ordered In$_{0.5}$Ga$_{0.5}$S$_{0.25}$Se$_{0.75}$ (No. 156), +4.5% biaxial strain in the (0001) plane, other dimensions held by r²SCAN => computed band gap 0.3 eV
TiSn$_{3}$O$_{8}$ (No. 71) by rigid-ion Morse (force field) => volume 12 Å³/atom
ordered Ga$_{0.5}$Al$_{0.5}$ (No. 166) by MACE-MPA-0 (machine-learned potential) => volume 17 Å³/atom
TiVC$_{2}$ (No. 166), +3.38% shear strain between [1-100] and [0001] by LDA (VWN) => density of states within about 0.2 eV of the Fermi level 0.423 states/eV per atom, mean Fermi velocity 4.003 10⁵ m/s
Fe$_{2}$OTe (No. 11) by GGA-PBE => volume 17 Å³/atom
Co$_{3}$Ag (No. 139), spins alternating (100) planes by GGA-PBE => net magnetic moment 0.0 μB/atom
YGaAlN$_{3}$ (No. 8) by GGA-PBE => lattice constant a 5.856 Å, lattice constant b 10.25 Å, lattice constant c 5.228 Å, density 4.816 g/cm³, mean distance to the nearest neighbour 1.980 Å, β of the conventional cell 90.09 °
Pd2Ni2GeSi3 (Pm), -1% biaxial strain in the (001) plane by BLYP => density of states within about 0.2 eV of the Fermi level 0.334 states/eV per atom
TaSnTe$_{4}$ (No. 10) by PBE+D3(BJ) => volume 29 Å³/atom
ordered W$_{0.5}$Mo$_{0.5}$Se$_{2}$, nanosheet, +4.5% biaxial strain in its plane by HSE06@PBE => ionization energy 5.5 eV
hexagonal close-packed titanium, +1.5% biaxial strain in the (0001) plane, other dimensions held by MEAM (force field) (remark: without LO-TO splitting) => highest zone-center phonon frequency 246 cm-1
SnO (tin monoxide), nanosheet, +1% uniaxial strain along a shortest lattice vector by PBE+D3(BJ) => computed band gap 3.0 eV